Computed values

1. LaAu3SiAl (P2/m): PET-OMat-S (machine-learned potential) mean atomic volume 19.9 Å3/atom
2. strontium dicarbide (I4/mmm, tetragonal), same cell size and shape as CaC2: PBE (remark: without LO-TO splitting) top zone-centre optical mode 1927 cm⁻¹
3. GeNiPd (P4/nmm, tetragonal), (001)-plane biaxial strain: -1.5%: PBEsol average DOS within approximately ±0.2 eV of the Fermi level 0.169 states/eV per atom, ΔE vs. the undeformed cell 5.426 meV atom⁻¹, average in-plane normal stress (+ tensile, − compressive) -4.301 GPa
4. FeInMo (I4mm, tetragonal): RPBE calculated bandgap 0.00 eV
5. InBP2 (P3m1): PBE minimum optical phonon frequency ω_min at the Γ point (imaginary modes negative) 79.48 cm⁻¹
6. AsCuTe (Pnma, orthorhombic): r2SCAN density 5.953 g/cm^3, mean nearest-neighbor separation 2.411 Å, lattice parameter a 12.35 Å, b 4.196 Å, c-axis lattice parameter 5.730 Å, Te-site bond length averaged over the 4 nearest neighbours 2.567 Å
7. InO9TlV4 (C2/m, monoclinic): PBE+U calculated band gap on the k-point mesh, which may exceed the true gap (0 if below 0.1 eV) 1.12 eV
8. cesium hexafluoroniobate (R-3, rhombohedral): PET-OMAD-S (machine-learned potential) minimum optical phonon frequency ω_min at the Γ point (imaginary modes negative) 46.12 cm⁻¹